Simulation summary

When barium tellurite in P2$_{1}$/c is calculated with r2SCAN, the nearest neighbours (Te–O) is 1.86 Å and the nearest neighbours (Ba–O) is 2.66 Å.